Calculated properties

We ran DFT (r2SCAN) on LaAg2Al3 (P6/mmm, #191) and found that its enthalpy of formation is -0.42 eV per atom.